Computed values

Pt2PbGe2 in No. 194 by r2SCAN+SOC -> E_f -0.3 eV/atom
MnCr2SnSe6 in No. 146 by GGA-PBEsol -> near-Fermi-level density of states (DOS, window half-width ≈ 0.2 eV) 0.346 states/eV per atom, spin polarisation in the vicinity of the Fermi level 61.48 %, largest on-site spin moment 3.326 μ_B
In2Te3 in I41md by GGA-PBEsol -> conduction-band effective mass 0.38 m₀; vs lab value: In2Te3 (α, F-43m): electron mass 0.7 m_e (density-of-states)
ordered Mg3Si0.5Ge1.5 in No. 71 by SevenNet-l3i5 (machine-learned potential) -> polycrystalline shear modulus in the Voigt-Reuss-Hill approximation 12.68 GPa, E_VRH 35.17 GPa, highest zone-center phonon frequency of the computed cell 353.0 1/cm, total energy with respect to the Amm2-ordered phase -6.316 meV per atom, Poisson's ratio ν_H in the Hill approximation 0.387, longitudinal wave velocity of the polycrystalline aggregate 4.582 km/s
ordered HfS0.5Se1.5 in No. 156 by r²SCAN (remark: doubtful: it includes the strain energy of another functional's geometry) -> E_f -1.6 eV/atom
SrC6 in No. 221, same cell size and shape as SrB6 by optB88-vdW -> calculated bandgap 0.0 eV; vs lab value: unstrained SrC6 (P63/mmc): band gap 0 eV (a metal, no gap)
CrPd3 in No. 139 by LAK -> net magnetization 0.9 μ_B/atom
ordered Hf0.5Zr0.5Se3 in No. 6 by r2SCAN+D3(BJ) -> mean atomic volume 24 Å³ per atom
PdAu4Ag3 in No. 139 by r²SCAN -> a 4.089 Å, unit-cell parameter c 16.30 Å, mass per unit volume 14.84 g/cm^3, ⟨d_NN⟩ 2.874 Å, shortest Au–X distance (X in the first shell) 2.868 Å, maximum first-shell Au–neighbour separation r_max 2.909 Å
GeCO4 in No. 82 by mBJ -> conduction-band effective mass 0.83 m₀
β-CuCNS in No. 186, uniaxially strained by -0.8% along [1-100] by GGA-PBEsol -> conduction-band effective mass 0.77 m₀
In3SiN in No. 63 by r²SCAN -> calculated bandgap 0.0 eV